Calculated properties

With PBE, we obtain for a (10-10)-oriented surface of alpha-NaS (17.7 Å film) an average nearest-neighbor distance of 2.488 Å, an extent of the slab's atomic coordinates along the surface normal of 15.52 Å and a shortest interatomic contact of 2.134 Å.
With HSE06@PBE, we obtain for a (110)-oriented surface of tetragonal BaO2 [No. 139] (16.0 Å film) (remark: doubtful: the cell, or its vacuum, may be too small for this result) a CBM depth below vacuum of 0.71 eV.